At the DFT (PBEsol) level, CrMn2Ni (Fm-3m) ((001) biaxial strain, ε = +2.4%) (remark: doubtful) shows a DOS near EF (about ±0.2 eV) of 1.090 states/eV per atom, an average vF of 2.089 10⁵ m/s, a spin polarisation near the Fermi level of -54.25 %, a largest on-site spin moment of 2.489 μ_B, an E_strain of 5.779 meV per atom and a direction-averaged in-plane stress σip (positive for tension) of 3.968 GPa.